Calculated properties

An O atom (bonded to 2 In and 1 Zn; to 3 In and 1 Zn without the defect; 3.65 Å from the defect) at interstitial H (charge +1; as a hydroxyl; nearest metals In at 2.5 Å, Zn at 2.6 Å, In at 2.6 Å, Zn at 2.7 Å and Ga at 2.9 Å) in InGaZnO4 in a low-density amorphous state at 5.53 g/cm³ was studied in HSE06 on r²SCAN geometries (remark: such values missed their lab check; a learned potential made the glass; includes a lasting rearrangement of the glass), where its oxygen-17 quadrupolar coupling C_Q equals 5.53 MHz.